Relaxed structures from a DFT study of these cases:
- an O vacancy with added Cl near the interface of amorphous HfO2 on amorphous InGaZnO4
- an O vacancy near the interface of amorphous HfO2 on amorphous InGaZnO4

They can include metastable forms and reference structures, such as a clean host or a free molecule. Learned potentials proposed many of the starting structures, and made any amorphous part.

A periodic cell (ClGa20Hf40In20O159Zn20, charge +1), relaxed in r2SCAN:
260
Lattice="11 0 0 0 11 0 0 0 26.3517" pbc="T T T"
O 7.79 1 0.08
O 5.933 8.379 0.105
In 1.647 9.3 0.217
O 5.14 0.047 0.463
O 4.219 5.708 0.466
O 3.341 8.264 0.742
Ga 0.83 4.309 0.774
In 9.415 2.147 0.924
O 10.289 5.544 0.871
Zn 5.228 1.978 1.038
O 0.158 7.946 1.116
Zn 6.957 7.513 1.573
O 7.545 9.726 1.559
O 7.134 5.41 1.728
In 4.799 9.538 1.843
In 1.864 1.023 1.942
In 9.651 9.576 1.871
O 0.721 10.28 1.859
O 1.775 5.367 2.027
Zn 7.232 0.546 2.114
O 0.791 2.851 2.066
O 3.651 2.124 2.219
Ga 8.945 5.494 2.287
In 3.582 6.581 2.307
O 8.771 7.447 2.286
O 6.628 2.387 2.377
Ga 0.605 6.783 2.48
O 9.237 0.801 2.636
O 9.205 3.634 2.68
O 5.341 7.719 2.789
Zn 2.889 3.724 2.931
Zn 6.147 4.17 2.891
O 3.185 10.431 2.864
O 1.928 7.81 3.19
O 5.822 10.833 3.435
O 4.467 4.826 3.464
O 10.423 5.928 3.648
Ga 1.59 9.606 3.595
Zn 4.22 0.924 3.741
In 0.09 3.862 3.831
Zn 8.118 2.442 3.882
O 10.32 9.297 3.934
O 1.224 0.607 4.109
O 7.698 5.978 4.522
In 9.135 7.607 4.531
In 10.197 0.381 4.61
O 1.978 3.999 4.64
In 5.819 7.179 4.75
O 3.695 6.799 4.922
Ga 6.837 10.374 4.869
O 7.31 8.651 5.001
O 6.763 3.272 5.054
O 8.175 0.682 5.232
O 10.218 2.62 5.223
O 3.758 1.744 5.413
O 2.076 9.424 5.454
In 3.676 4.78 5.555
Ga 7.298 4.81 5.895
In 2.046 0.621 6.095
Zn 5.445 2.152 6.112
Ga 3.022 7.989 6.107
O 5.675 5.613 6.31
O 6.004 0.083 6.367
O 9.955 7.519 6.477
O 10.987 10.742 6.502
O 4.786 8.454 6.693
Zn 0.429 8.793 6.766
Ga 10.696 3.046 6.957
Ga 7.783 0.97 7.099
O 0.125 4.759 7.443
O 8.397 4.884 7.381
O 1.864 7.407 7.393
Ga 4.899 10.113 7.484
O 1.054 1.912 7.637
O 3.339 4.462 7.579
Ga 9.818 6.097 7.584
O 6.528 2.248 7.721
Zn 5.614 6.973 7.716
O 3.181 10.743 7.7
O 9.253 2.148 7.771
Zn 1.805 5.588 8.087
O 8.511 10.593 8.091
In 10.46 0.39 8.447
O 7.289 7.255 8.648
O 0.642 9.525 8.837
In 7.911 3.452 8.931
O 5.802 10.384 9.05
Zn 2.122 2.218 9.179
Ga 2.422 9.963 9.225
Ga 4.28 4.484 9.252
O 4.633 6.367 9.251
O 10.359 6.681 9.323
In 7.66 9.159 9.265
Zn 5.619 1.406 9.431
O 4.021 2.636 9.535
O 3.732 8.826 9.791
O 6.222 4.412 10.017
O 2.49 5.378 10.095
Ga 10.996 8.32 10.096
O 2.286 0.406 10.317
O 7.332 1.9 10.27
O 10.232 0.902 10.428
O 9.206 3.935 10.546
In 6.468 6.526 10.506
Ga 3.259 7.125 10.489
O 9.372 9.039 10.644
Ga 9.794 5.656 10.762
Ga 4.985 9.861 10.902
O 1.457 2.702 10.979
O 1.513 7.89 11.08
O 6.548 8.741 11.063
O 5.214 0.673 11.288
In 8.452 0.577 11.361
Zn 0.772 0.556 11.572
In 3.517 1.773 11.599
Ga 1.847 4.37 11.621
O 8.329 6.403 11.578
Zn 6.86 3.234 11.696
O 4.665 6.702 11.836
O 0.151 5.194 11.917
O 3.654 3.876 12.058
In 10.029 3.199 12.414
O 4.144 9.378 12.476
In 8.734 8.399 12.6
O 0.481 9.942 12.649
Ga 4.582 5.184 12.839
O 8.132 2.138 12.859
Ga 1.26 8.307 12.987
O 6.32 4.485 13.095
Zn 5.549 8.204 13.109
O 8.321 10.474 13.09
O 10.96 1.543 13.216
O 2.896 1.018 13.445
O 10.56 7.464 13.354
O 2.197 6.693 13.541
O 1.397 3.935 13.582
Zn 7.883 5.747 13.567
O 7.229 7.561 13.723
O 9.529 4.603 13.969
Zn 10.461 10.717 14.03
Hf 0.408 5.718 14.128
Zn 3.478 10.203 14.082
Hf 1.586 2.132 14.464
Hf 7.687 0.962 14.606
O 4.348 5.386 14.67
O 5.857 2.208 14.794
O 1.99 8.828 14.811
O 4.619 8.489 14.857
Hf 5.802 4.141 15.299
Hf 3.267 7.045 15.401
O 9.219 10.927 15.518
O 0.863 0.376 15.602
O 7.425 5.257 15.621
O 8.586 2.393 15.735
O 6.304 10.898 15.67
O 0.205 2.933 15.838
O 2.962 2.547 15.945
O 1.766 5.625 15.929
O 10.306 6.076 15.889
Hf 9.366 4.276 16.146
O 3.727 10.636 16.105
Hf 4.749 1.358 16.356
Hf 5.605 9.144 16.485
O 7.521 8.385 16.631
Hf 1.483 9.723 16.609
Hf 10.229 1.295 16.727
O 5.261 7.034 16.754
O 5.312 3.542 17.087
O 10.921 8.405 17.057
O 2.576 7.886 17.224
Hf 7.095 6.46 17.368
Hf 1.804 3.461 17.47
Hf 0.632 6.492 17.451
O 10.865 4.319 17.703
O 8.356 4.794 17.846
Hf 9.06 9.076 17.879
O 10.372 10.716 17.979
O 5.605 1.172 18.131
O 0.927 1.836 18.257
O 9.245 2.095 18.337
O 2.305 10.345 18.308
O 5.123 9.421 18.516
O 3.242 2.53 18.616
O 2.04 5.297 18.619
O 7.839 10.521 18.581
O 8.168 7.426 18.805
Hf 5.229 3.032 19.192
Cl 5.609 5.685 19.232
O 10.506 6.183 19.206
Hf 3.273 8.62 19.193
Hf 9.609 3.928 19.333
Hf 2.324 0.96 19.596
Hf 9.402 0.567 19.704
O 1.42 7.893 19.695
Hf 6.106 10.871 19.759
O 9.814 9.033 19.915
O 6.992 3.001 20.103
Hf 1.181 5.822 20.4
O 4.702 1.298 20.454
O 0.351 0.317 20.574
O 0.347 4.018 20.627
Hf 9.134 7.043 20.57
O 2.843 10.035 20.645
O 8.625 5.08 20.655
O 9.551 2.314 20.834
O 4.277 3.881 20.849
O 3.96 7.602 20.785
O 7.827 0.191 20.969
Hf 0.574 9.243 21.091
O 2.21 2.043 21.361
O 5.82 9.717 21.464
O 10.913 7.099 21.696
Hf 4.356 5.739 21.825
Hf 0.295 2.256 21.884
Hf 7.522 3.764 21.895
O 7.862 7.786 21.918
O 2.252 5.898 22.083
O 6.282 5.365 22.164
Hf 4.093 2.333 22.318
Hf 3.973 9.217 22.366
O 9.955 9.619 22.515
Hf 7.77 9.764 22.452
O 1.882 8.719 22.597
O 3.975 0.218 22.853
O 6.107 2.565 22.918
O 8.475 5.277 23.214
O 4.88 7.394 23.21
O 8.694 2.734 23.34
O 3.949 4.304 23.29
O 0.531 0.802 23.447
Hf 1.276 7.008 23.511
O 0.373 3.381 23.55
Hf 7.05 6.714 23.604
O 8.413 0.058 24.043
O 7.106 8.764 24.115
O 3.195 2.088 24.297
Hf 9.658 4.23 24.42
Hf 10.297 10.42 24.406
O 6.043 0.283 24.533
O 10.789 6.038 24.539
Hf 7.22 1.966 24.607
O 3.762 9.286 24.575
O 2.699 6.451 24.756
Hf 4.057 0.254 24.904
O 5.71 5.751 24.903
O 0.459 8.62 24.889
Hf 1.167 2.004 25.032
Hf 3.976 4.276 25.272
Hf 4.388 7.387 25.402
O 8.188 6.553 25.462
O 5.474 2.957 25.732
O 8.179 3.545 25.724
Hf 7.166 9.997 25.813
O 10.719 0.748 25.919
Hf 9.974 7.251 25.938
O 9.204 9.268 25.942
O 10.718 3.247 26.005
O 2.201 3.653 26.045
O 2.31 0.401 26.14
Zn 6.945 4.982 26.215

A periodic cell (ClGa20Hf40In20O159Zn20, charge +1), relaxed in r2SCAN:
260
Lattice="11 0 0 0 11 0 0 0 26.3517" pbc="T T T"
O 7.853 1.013 0.052
O 6.044 8.368 0.105
In 1.709 9.279 0.261
O 5.16 0.06 0.464
O 4.356 5.688 0.454
Ga 0.843 4.322 0.735
O 3.433 8.244 0.689
In 9.493 2.159 0.902
O 10.341 5.573 0.904
Zn 5.227 1.999 1.01
O 0.199 7.939 1.128
O 7.6 9.762 1.535
Zn 6.971 7.499 1.616
O 7.166 5.419 1.707
In 4.831 9.556 1.839
In 1.865 1.03 1.916
In 9.678 9.565 1.873
O 0.729 10.28 1.856
O 0.741 2.834 2.001
O 1.825 5.358 1.992
Zn 7.256 0.581 2.076
O 3.645 2.14 2.193
In 3.627 6.585 2.248
O 6.626 2.412 2.345
Ga 8.973 5.505 2.275
O 8.786 7.457 2.3
Ga 0.642 6.761 2.49
O 9.249 0.834 2.638
O 9.21 3.651 2.664
O 5.355 7.74 2.794
O 3.189 10.436 2.836
Zn 2.932 3.752 2.912
Zn 6.178 4.192 2.919
O 1.973 7.821 3.144
O 5.834 10.857 3.409
O 4.488 4.867 3.465
Ga 1.599 9.611 3.59
Zn 4.215 0.931 3.717
O 10.447 5.928 3.657
In 0.096 3.844 3.802
Zn 8.13 2.443 3.859
O 10.332 9.3 3.934
O 1.221 0.625 4.093
O 7.674 6.002 4.521
In 9.128 7.617 4.529
In 10.189 0.391 4.599
O 1.985 4.005 4.599
In 5.797 7.206 4.769
O 3.679 6.828 4.945
Ga 6.831 10.396 4.857
O 6.754 3.296 5.01
O 7.3 8.671 4.991
O 8.162 0.704 5.225
O 10.203 2.636 5.209
O 3.738 1.75 5.385
O 2.065 9.443 5.444
In 3.649 4.813 5.555
Ga 7.272 4.825 5.882
In 2.023 0.645 6.088
Zn 5.422 2.179 6.069
Ga 3.004 8.018 6.126
O 5.976 0.104 6.346
O 5.649 5.619 6.317
O 9.928 7.543 6.477
O 10.967 10.761 6.493
O 4.766 8.482 6.709
Zn 0.402 8.817 6.773
Ga 10.648 3.076 6.948
Ga 7.739 1.003 7.089
O 0.084 4.788 7.435
O 8.355 4.913 7.375
O 1.832 7.447 7.405
Ga 4.875 10.15 7.482
O 1.011 1.944 7.617
O 3.289 4.506 7.578
Ga 9.775 6.123 7.586
O 6.47 2.285 7.69
Zn 5.572 6.979 7.724
O 3.147 10.757 7.699
O 9.2 2.184 7.758
Zn 1.752 5.626 8.095
O 8.46 10.618 8.073
In 10.41 0.415 8.428
O 7.227 7.277 8.668
O 0.6 9.562 8.835
In 7.832 3.495 8.913
O 5.752 10.427 9.058
Zn 2.034 2.285 9.182
Ga 2.378 10.018 9.24
Ga 4.211 4.542 9.256
O 4.543 6.437 9.255
O 10.284 6.714 9.322
In 7.586 9.195 9.256
Zn 5.523 1.437 9.426
O 3.943 2.696 9.561
O 3.663 8.901 9.904
O 6.128 4.473 10.013
O 2.422 5.413 10.107
Ga 10.92 8.366 10.085
O 7.224 1.965 10.238
O 2.198 0.481 10.295
O 10.146 0.947 10.396
O 9.098 3.991 10.545
In 6.364 6.586 10.531
Ga 3.176 7.165 10.515
O 9.289 9.059 10.615
Ga 9.679 5.716 10.764
O 1.351 2.772 10.969
Ga 4.934 9.891 10.996
O 1.425 7.923 11.073
O 6.487 8.766 11.073
O 5.114 0.716 11.296
In 8.359 0.653 11.318
Zn 0.688 0.617 11.559
In 3.425 1.844 11.597
Ga 1.731 4.432 11.636
O 8.217 6.439 11.608
Zn 6.767 3.313 11.682
O 0.042 5.261 11.912
O 4.572 6.758 11.867
O 3.506 3.931 12.156
In 9.921 3.245 12.405
In 8.586 8.444 12.56
O 4.167 9.443 12.631
O 0.332 9.964 12.565
O 7.986 2.184 12.831
Ga 4.485 5.242 12.877
Ga 1.115 8.349 12.966
O 8.082 10.506 12.983
O 6.214 4.529 13.119
O 10.789 1.554 13.18
Zn 5.484 8.241 13.28
O 2.686 1.03 13.357
O 10.422 7.518 13.362
O 2.066 6.721 13.473
O 1.17 3.936 13.61
Zn 7.781 5.778 13.638
O 7.17 7.602 13.807
Zn 10.289 10.711 13.933
O 9.415 4.618 13.967
Hf 0.262 5.773 14.126
Zn 3.394 10.297 14.144
Hf 1.428 2.119 14.449
Hf 7.427 0.962 14.53
O 4.299 5.516 14.711
O 5.652 2.229 14.826
O 1.877 8.86 14.772
O 4.624 8.457 15.093
Hf 5.69 4.177 15.334
Hf 3.081 7.155 15.298
O 8.971 10.861 15.355
O 0.661 0.334 15.515
O 6.096 10.862 15.642
O 8.384 2.344 15.684
O 7.37 5.198 15.679
O 1.668 5.716 15.848
O 2.814 2.631 15.86
O 0.025 2.779 15.901
O 10.195 6.044 15.915
Hf 9.321 4.184 16.121
O 3.357 10.812 16.055
Hf 4.568 1.359 16.429
Hf 9.96 1.138 16.552
Hf 5.833 9.024 16.618
O 7.719 8.268 16.736
Hf 1.408 9.793 16.652
O 5.187 3.597 17.115
O 5.461 7.054 17.104
O 10.921 8.313 17.104
O 2.555 7.905 17.191
Hf 0.625 6.432 17.447
Hf 1.784 3.369 17.51
Hf 7.267 6.365 17.503
O 10.947 4.359 17.604
O 10.504 10.664 17.846
O 8.44 4.629 17.861
O 5.725 1.179 18.062
Hf 9.177 8.919 18.074
O 9.318 2.02 18.275
O 3.365 2.182 18.311
O 2.258 10.317 18.367
O 5.175 9.544 18.503
O 2.128 5.162 18.586
O 7.978 10.488 18.565
O 0.943 2.09 18.757
O 8.315 7.269 18.999
Hf 5.155 2.941 19.125
Hf 3.379 8.6 19.12
Hf 9.868 3.793 19.268
O 10.59 6.075 19.31
Cl 5.859 5.437 19.38
Hf 9.621 0.485 19.666
Hf 2.461 0.875 19.715
O 1.537 7.801 19.701
Hf 6.305 0.083 19.771
O 9.967 9.071 19.965
O 6.83 2.372 20.128
O 4.516 1.196 20.378
Hf 1.359 5.787 20.394
O 8.579 4.75 20.474
O 0.469 0.226 20.658
O 4.128 7.543 20.673
O 2.924 9.931 20.652
O 9.617 2.251 20.788
O 4.29 3.797 20.81
O 0.395 4.061 20.763
Hf 9.225 6.637 20.849
O 8.077 0.127 20.963
Hf 0.681 9.152 21.113
O 2.25 2.048 21.421
O 5.946 9.83 21.447
Hf 7.534 3.454 21.695
Hf 4.543 5.696 21.788
O 0.083 7.022 21.753
O 7.882 7.771 21.807
Hf 0.343 2.257 21.89
O 2.454 5.875 22.063
O 6.469 5.149 22.234
Hf 4.113 2.29 22.339
Hf 4.122 9.189 22.3
Hf 7.891 9.712 22.406
O 2.039 8.659 22.625
O 10.062 9.512 22.587
O 4.003 0.185 22.847
O 8.923 5.576 22.837
O 6.139 2.389 22.862
O 5.04 7.334 23.104
O 8.67 2.857 23.272
O 4.089 4.258 23.261
O 0.566 0.8 23.459
O 0.375 3.384 23.546
Hf 7.235 6.652 23.532
Hf 1.458 6.953 23.508
O 8.488 0.055 24.02
O 7.241 8.691 24.103
O 3.238 2.075 24.309
Hf 9.649 4.389 24.36
Hf 10.37 10.401 24.41
O 3.943 9.228 24.515
O 6.094 0.266 24.559
Hf 7.267 1.966 24.591
O 0.038 5.993 24.629
O 2.908 6.336 24.725
Hf 4.095 0.209 24.89
O 5.865 5.796 24.88
O 0.573 8.593 24.907
Hf 1.173 2.034 25.015
Hf 3.98 4.313 25.241
O 8.452 6.281 25.25
Hf 4.561 7.383 25.352
O 8.21 3.561 25.639
O 5.541 3.018 25.724
Hf 7.244 9.988 25.788
O 10.761 0.779 25.932
O 10.718 3.317 25.938
Hf 10.102 7.24 25.906
O 9.267 9.218 25.921
O 2.235 3.656 26.033
O 2.348 0.347 26.117
Zn 6.871 4.844 26.25

A periodic cell (ClGa20Hf40In20O159Zn20, charge +3), relaxed in r2SCAN:
260
Lattice="11 0 0 0 11 0 0 0 26.3517" pbc="T T T"
O 7.768 0.968 0.123
O 5.921 8.38 0.114
In 1.638 9.297 0.204
O 5.141 0.051 0.468
O 4.204 5.707 0.468
O 3.328 8.258 0.749
Ga 0.832 4.317 0.776
In 9.415 2.155 0.923
O 10.281 5.542 0.869
Zn 5.21 1.992 1.035
O 0.143 7.952 1.118
Zn 6.956 7.508 1.553
O 7.516 9.72 1.593
O 7.121 5.393 1.734
In 4.783 9.528 1.832
In 1.865 1.031 1.941
In 9.666 9.591 1.858
O 0.74 10.279 1.864
O 1.774 5.377 2.031
Zn 7.209 0.552 2.075
O 0.796 2.86 2.075
O 3.654 2.13 2.223
O 8.751 7.446 2.248
Ga 8.942 5.485 2.281
In 3.583 6.579 2.332
O 6.655 2.382 2.361
Ga 0.608 6.797 2.48
O 9.215 0.779 2.618
O 9.206 3.63 2.679
O 5.348 7.718 2.784
Zn 2.884 3.725 2.939
Zn 6.166 4.156 2.942
O 3.207 10.44 2.877
O 1.93 7.816 3.197
O 5.855 10.874 3.405
O 4.472 4.809 3.473
O 10.406 5.944 3.632
Ga 1.613 9.614 3.595
Zn 4.225 0.933 3.742
In 0.091 3.876 3.834
Zn 8.165 2.438 3.919
O 10.297 9.291 3.918
O 1.226 0.605 4.107
O 7.692 5.982 4.51
In 9.13 7.61 4.536
In 10.205 0.362 4.61
O 1.976 4.011 4.645
In 5.817 7.188 4.755
O 3.699 6.799 4.912
Ga 6.851 10.383 4.854
O 6.757 3.279 5.034
O 7.307 8.658 4.984
O 8.184 0.688 5.227
O 10.193 2.623 5.205
O 3.759 1.746 5.411
O 2.098 9.436 5.451
In 3.673 4.783 5.571
Ga 7.296 4.818 5.888
In 2.056 0.61 6.097
Zn 5.444 2.15 6.109
Ga 3.029 7.991 6.102
O 5.673 5.613 6.31
O 6.011 0.079 6.353
O 9.951 7.523 6.477
O 10.992 10.728 6.5
O 4.792 8.441 6.706
Zn 0.436 8.786 6.777
Ga 10.679 3.048 6.942
Ga 7.793 0.959 7.097
O 0.12 4.758 7.425
O 8.395 4.878 7.37
O 1.869 7.417 7.388
Ga 4.922 10.104 7.481
O 1.042 1.91 7.61
O 3.342 4.478 7.599
Ga 9.817 6.096 7.578
O 6.517 2.227 7.728
Zn 5.611 6.951 7.732
O 3.208 10.741 7.713
O 9.242 2.148 7.766
Zn 1.793 5.597 8.08
O 8.527 10.591 8.088
In 10.473 0.39 8.445
O 7.295 7.241 8.649
O 0.671 9.533 8.842
In 7.9 3.458 8.921
Zn 2.101 2.252 9.145
O 5.833 10.37 9.052
Ga 2.442 9.989 9.242
Ga 4.274 4.481 9.287
O 4.634 6.38 9.288
O 10.369 6.686 9.312
In 7.705 9.138 9.253
Zn 5.62 1.4 9.412
O 4.022 2.603 9.477
O 3.734 8.87 9.906
O 6.221 4.426 10.02
O 2.451 5.43 10.065
Ga 0.023 8.316 10.088
O 2.253 0.432 10.323
O 7.29 1.915 10.283
O 10.224 0.934 10.42
O 9.169 3.955 10.545
In 6.479 6.541 10.52
Ga 3.254 7.134 10.501
O 9.404 9.047 10.631
Ga 9.784 5.673 10.752
O 1.428 2.75 10.931
Ga 5.053 9.833 10.918
O 1.521 7.908 11.11
O 6.596 8.734 11.072
O 5.174 0.66 11.238
In 8.446 0.598 11.349
Zn 0.746 0.532 11.573
In 3.481 1.803 11.552
Ga 1.846 4.407 11.582
O 8.341 6.432 11.584
Zn 6.925 3.319 11.71
O 3.705 3.92 11.835
O 0.145 5.208 11.902
O 4.667 6.786 11.874
In 10.091 3.202 12.361
In 8.777 8.438 12.595
Ga 4.621 5.162 12.732
O 4.415 9.523 12.663
O 0.458 9.938 12.668
O 8.173 2.189 12.828
Ga 1.232 8.306 13.019
O 6.348 4.572 13.1
O 8.318 10.512 13.075
O 10.99 1.551 13.206
Zn 5.638 8.202 13.226
O 2.915 1.067 13.413
O 10.555 7.459 13.386
O 1.461 3.942 13.528
Zn 7.948 5.745 13.576
O 2.164 6.707 13.563
O 7.316 7.577 13.76
O 9.584 4.576 13.959
Zn 10.451 10.744 14.04
Hf 0.409 5.695 14.129
Zn 3.445 10.295 14.119
Hf 1.598 2.161 14.463
O 4.142 5.243 14.482
Hf 7.72 1.089 14.585
O 2.103 8.862 14.781
O 5.924 2.374 14.855
O 4.794 8.287 15.07
Hf 5.707 4.38 15.405
Hf 3.28 6.923 15.38
O 9.211 10.956 15.501
O 0.886 0.356 15.598
O 7.521 5.241 15.592
O 6.362 0.026 15.665
O 8.663 2.406 15.749
O 0.242 2.946 15.833
O 10.342 6.071 15.897
O 2.966 2.564 15.953
O 1.78 5.557 15.968
Hf 9.389 4.28 16.147
O 3.839 10.674 16.065
Hf 4.795 1.511 16.343
O 5.239 6.203 16.523
Hf 5.607 9.416 16.49
Hf 1.479 9.677 16.584
Hf 10.254 1.288 16.736
O 7.366 8.331 16.658
O 10.922 8.394 17.035
O 5.291 3.482 17.143
O 2.6 7.836 17.21
Hf 7.095 6.38 17.358
Hf 1.8 3.469 17.48
Hf 0.644 6.487 17.473
O 10.847 4.283 17.734
O 8.343 4.784 17.857
Hf 9.012 9.05 17.858
O 10.331 10.687 17.968
O 5.566 1.115 18.145
O 0.914 1.804 18.226
O 9.225 2.058 18.343
O 2.317 10.322 18.26
O 5.107 9.349 18.502
O 2.029 5.289 18.648
O 7.788 10.472 18.561
O 3.216 2.522 18.65
O 8.174 7.404 18.79
Hf 5.226 3.004 19.217
Cl 5.571 5.773 19.245
O 10.495 6.178 19.206
Hf 3.245 8.597 19.191
Hf 9.568 3.887 19.351
Hf 2.275 0.936 19.56
Hf 9.382 0.527 19.695
O 1.391 7.885 19.679
Hf 6.08 10.833 19.775
O 9.78 9.042 19.905
O 7.021 3.078 20.081
Hf 1.145 5.796 20.414
O 4.774 1.311 20.501
O 0.343 0.298 20.554
O 0.325 3.99 20.631
Hf 9.115 7.044 20.558
O 2.83 10.034 20.622
O 8.649 5.077 20.701
O 9.548 2.266 20.835
O 3.919 7.606 20.809
O 4.282 3.885 20.851
O 7.793 0.173 20.954
Hf 0.553 9.229 21.082
O 2.209 2.015 21.346
O 5.799 9.689 21.477
O 10.893 7.11 21.695
Hf 4.326 5.743 21.825
Hf 0.29 2.231 21.876
Hf 7.501 3.788 21.911
O 7.856 7.777 21.935
O 2.223 5.895 22.095
O 6.258 5.384 22.169
Hf 4.076 2.326 22.309
Hf 3.945 9.209 22.366
Hf 7.758 9.757 22.45
O 9.928 9.635 22.514
O 1.855 8.723 22.597
O 3.952 0.212 22.857
O 6.096 2.574 22.94
O 4.855 7.39 23.229
O 8.682 2.73 23.334
O 3.926 4.302 23.284
O 8.425 5.265 23.269
O 0.529 0.788 23.457
O 0.368 3.365 23.546
Hf 1.242 7.013 23.509
Hf 7.024 6.721 23.616
O 8.39 0.061 24.064
O 7.086 8.77 24.118
O 3.2 2.096 24.31
Hf 9.662 4.208 24.416
Hf 10.286 10.423 24.407
O 6.025 0.285 24.538
O 10.748 6.042 24.536
Hf 7.207 1.964 24.594
O 3.734 9.282 24.588
O 2.663 6.457 24.769
Hf 4.038 0.252 24.901
O 5.679 5.736 24.915
O 0.427 8.623 24.892
Hf 1.16 2.004 25.035
Hf 3.965 4.253 25.257
Hf 4.349 7.379 25.4
O 8.138 6.575 25.505
O 5.486 2.967 25.741
O 8.185 3.512 25.738
Hf 7.145 9.992 25.798
O 10.697 0.756 25.926
Hf 9.944 7.245 25.95
O 10.722 3.254 26.008
O 9.181 9.277 25.972
O 2.298 0.402 26.142
O 2.199 3.649 26.053
Zn 6.933 4.951 26.213
